| compound | space group | system | functional | remark | result |
|---|---|---|---|---|---|
| clean Ru(0001) | - | B atom (bonded to 3 H, and to 3 Ru of the surface) of intact adsorbed BH3, coverage 0.99 per nm² | r²SCAN ΔSCF on r²SCAN+rVV10 geometries | its lab check passed, but had no case like this | EB(B 1s) (EF = 0, calibrated to one experimental line) 188.77 eV |
| amorphous In-Ga-O with In:Ga = 1:1 | - | H atom (neighbours Ga at 1.64 Å (which has 4 O), In at 1.80 Å (5 O); nearest O at 2.31 and 2.56 Å) at interstitial H (charge -1; as H on metal; nearest metals Ga at 1.6 Å, In at 1.8 Å, Ga at 3.3 Å, In at 3.3 Å and In at 3.5 Å) | r²SCAN | such values missed their lab check, which had only other elements; a learned potential made the glass; usually not the lowest form at this charge; includes a lasting rearrangement of the glass | ²H quadrupolar coupling constant (C_Q) 0.105 MHz; electric field gradient asymmetry parameter 0.09 |
| lutetium-doped HfO2 in the polar Pca2_1 phase, Lu on 18.8% of cation sites with compensating V_O on 4.69% of O sites | - | stress-free, one quasi-random Hf26Lu6O61 cell, uniform polarization reversal through the tetragonal structure | HSE06 on r²SCAN+rVV10 geometries | not checked against measurements; the polar phase is strongly distorted; a more distorted form of the stress-free polar phase is lower; the tetragonal structure is distorted; the reversed state isn't stable | energy barrier to the tetragonal phase 21.3 meV per formula unit |
| lutetium adatom on a (010)-oriented, Lu-terminated surface of CrB-structure LuSi | - | ideal cut, lowest-energy termination | PBEsol + transition-state theory with r²SCAN vibrations | the same calculation in r2SCAN missed its lab check on pure metals' adatoms; uses lower magnetic states in which it wasn't relaxed; this ideal face wouldn't be stable in equilibrium | log10 of the single-defect diffusivity transverse to [001] in cm² s⁻¹ at 300 °C -10.4; log10 of the surface mass-transport diffusivity δD (cm³/s) at 100 °C across [001], stoichiometric crystal -55.5; log10 of the surface mass-transport diffusivity δD (cm³/s) at 300 °C across [001], stoichiometric crystal -39.2; log10 of the surface mass-transport diffusivity δD (cm³/s) at 400 °C across [001], stoichiometric crystal -34.7 |
| amorphous InGaZnO4 generated with a cooling rate of 3 K/ps | - | O atom (bonded to 2 In and 1 Ga; 2.63 Å from the defect) at interstitial H (charge -1; as H on metal; nearest metals Zn at 1.6 Å, In at 1.8 Å, In at 3.4 Å, In at 3.4 Å and Zn at 3.4 Å) | HSE06 on r²SCAN geometries | such values missed their lab check; a learned potential made the glass; usually not the lowest form at this charge; includes a lasting rearrangement of the glass | ¹⁷O quadrupolar coupling constant C_Q 4.98 MHz |
| Ca1 Pd1 Sn1 | Pnma | r2SCAN structure, axes b < a < c | r²SCAN | - | average Fermi velocity 6.21 ×10⁵ m/s |
| SiClCH3* → SiCH3* + Cl* on the Si-terminated C54-TiSi2(111) surface | - | - | r²SCAN+rVV10//rev-vdW-DF2 | not checked against measurements | reaction energy at infinite separation of the adsorbed species 0.19 eV |
| Ti_5 adsorbed on pristine β-Mo2N(001) | - | unreacted with the surface | PBEsol | the same calculation in r2SCAN+rVV10 missed its lab check; rests on an intact structure that is metastable against reacting with the surface | energy of the heaped or upright form less the flat-lying form 0.68 eV |
| As1 Ga1 | F-43m | Tl substituting for Ga at the (110) antiphase boundary, after sliding sideways from the ideal structure, charge 0 | HSE06 on r²SCAN geometries (VASP) | not checked against measurements; the reference site may not be converged | E_seg at the site nearest the fault plane, negative for binding -0.177 eV |
| reaction CN* → C* + N* on Ir(111) precovered with 7.8 CH per nm² | - | 1.03 nm² cell | r²SCAN+rVV10//rev-vdW-DF2 | the same calculation in rev-vdW-DF2 missed its lab check on clean surfaces' barriers; the barrier may be too high, as the path starts above the reactants' lowest state | activation energy from the adsorbed reactant 3.16 eV; reverse activation barrier from the separately adsorbed products 2.06 eV; difference in gas-referenced transition-state energy between the covered and clean surfaces (covered − clean) 1.58 eV |
| V_O filled by two H in amorphous Ga2O3 | - | mean over sites | HSE06 | a learned potential made the glass; not checked against measurements | H incorporation energy per atom in the vacancy, referenced to H2 gas, charge 0 when empty and 0 when filled, Fermi level at the CBM (negative is favorable) 0.27 eV; H incorporation energy per atom in the vacancy, referenced to H2 gas, charge +2 when empty and 0 when filled, Fermi level at the CBM (negative is favorable) -0.70 eV |
| gaseous Cu(OH)(Me-amd) | - | name: (N,N'-dimethylacetamidinato)(hydroxo)copper | binary-encounter-Bethe (BEB) theory on Hartree-Fock orbitals with an ωB97M-V threshold | not checked against measurements; Hartree-Fock's electronic state may differ from DFT's | total electron-impact ionization cross section at 8 eV 0.0527 Å²; total electron-impact ionization cross section at 10 eV 0.440 Å²; total electron-impact ionization cross section at 12 eV 0.853 Å²; total electron-impact ionization cross section at 15 eV 2.14 Å²; total electron-impact ionization cross section at 20 eV 5.40 Å²; total electron-impact ionization cross section at 30 eV 10.8 Å² |
| boron- and yttrium-codoped wurtzite AlN, with 4.17% and 4.17% of cation sites occupied, respectively | - | stress-free, one quasi-random Al44B2Y2N48 cell | LDA | - | ε⊥(0) relative to c at fixed strain 8.72; static dielectric tensor component ε33 at fixed strain 10.11 |
| Si(111):H (1 H per topmost Si) | - | ordered monolayer of the alkene C4H8 (Si-H* + R-CH=CH2 → Si-CH2CH2R*, R = ethyl), 5.21 molecules per nm², 2 per cell | optB88-vdW on rev-vdW-DF2 geometries | this kind of calculation missed its lab check; such changes were mostly too negative | work function shift ΔΦ on coating (vacuum-level step, excluding band bending) -0.90 eV |
| amorphous SiC:H with a hydrogen content of 42 at.% (simulation cell Si40C44H60) | - | one NH3 molecule, at one cell's lowest site, centred 2.42 Å from the nearest atom of the undisturbed glass, closest contact H to H 1.77 Å | PBE0-D3(BJ) on r²SCAN+rVV10 geometries | not checked against measurements; the glass is a bond-switching model | E(host + dissolved gas) − E(host) − E(free gas) -0.36 eV |
| reaction Ta(NH3)Cp(CO)* → Ta(NH2)Cp(CO)* + H* on N-terminated ε-TaN(10-11) | - | - | harmonic transition-state theory on RPBE//rev-vdW-DF2 | the barrier may be far too high, as the path may not begin at the reactant's lowest pose | base-10 logarithm of the forward reaction rate constant in s⁻¹ at 200 °C 8.9; base-10 logarithm of the forward reaction rate constant in s⁻¹ at 300 °C 9.7; base-10 logarithm of the forward reaction rate constant in s⁻¹ at 400 °C 10.3; log10 of the reverse rate coefficient in s⁻¹ per surface site at 300 °C, for unit coverages of the reacting species -7.1 |
| hydrogenated amorphous silicon carbon nitride (SiCN:H) with 39 at.% H (model composition Si36N22C28H54) | - | reaction Si-CH3 + NH3 → Si-NH2 + CH4 of one molecule with one Si-CH3 bond, at one 1.87 Å bond picked as typical, with the attacked Si bonded to 2 N and 2 C, and the leaving C to 3 H and 1 Si at angles of 107°, 111° and 115° to the bond | r²SCAN+rVV10 | the glass is a bond-switching model; other bonds change too | zero-point correction ΔE_ZPE for the intact molecule adjacent to the bond before reaction (vs. isolated molecule and pristine glass) 0.18 eV |
| wurtzite AlN with Zn on 12.5% of the cation sites and compensating vacancies on 4.17% of the N sites | - | stress-free, one quasi-random Al42Zn6N46 cell, uniform polarization reversal through the layered hexagonal structure | LDA | the same calculation in r2SCAN+rVV10 missed its lab check; real films switch at far lower fields | intrinsic coercive field from the maximum slope of the switching path, forward 26.9 MV/cm; Ec,int from the path's maximum slope, backward direction 25.5 MV/cm |
| bare TiN(100) | - | reaction [C2H3O2]* + MoO2Cl2 → Cl* + [C2H3O2]MoO2Cl* at a full inhibitor layer of acetic acid (bound by AcOH → C2H3O2* + ½ H2; 5.6 per nm²), 1.78 nm² cell | optB88-vdW//r²SCAN+rVV10 | not checked against measurements; in the adsorbed product the ligand only bridges to the surface | ΔE, separated reactants → adsorbed products -0.05 eV |
| Cu1 In1 Pt2 | P4/mmm | - | RPBE + Boltzmann transport | the same calculation in r2SCAN missed its lab check | ρph along the a axis at 673 K 25.2 uOhm cm; c-axis phonon-limited resistivity at 673 K 14.7 uOhm cm; directionally averaged electron-phonon resistivity at 673 K 20.3 uOhm cm |
| indium and tantalum co-doped o-HfO2 (Pbcn), dopant contents 12.5% In and 12.5% Ta of cation sites | - | stress-free, one quasi-random Hf24In4Ta4O64 cell | LDA | not checked against measurements | min(apc, bpc, cpc) 4.862 angstrom; intermediate pseudocubic lattice constant 5.148 angstrom; max(apc, bpc, cpc) 5.660 angstrom |
| clean W(110) | - | reaction [C5H14NSi]* + Zr(NMe2)4 → NMe2* + [C5H14NSi]Zr(NMe2)3* (Zr(NMe2)4 = tetrakis(dimethylamido)zirconium) at a full inhibitor layer of (dimethylamino)trimethylsilane (bound by SiMe3(NMe2) → SiC5H14N* + ½ H2; 2.0 per nm²), 1.48 nm² cell | r²SCAN+rVV10 | - | Bader net atomic charge of the reacting W at the saddle point 0.32 e; Bader net atomic charge of the reacting Zr at the saddle point 2.33 e |
| perovskite SrTiO3 | - | (001) film at +1% biaxial strain, space group Ima2 | PBEsol | not checked against measurements | calculated Eg 2.2 eV |
| elementary step MoH2* + * → MoH* + H* on Mo5Si3(110) with Si termination | - | - | RPBE//rev-vdW-DF2 | - | activation energy from the adsorbed reactant 0.04 eV |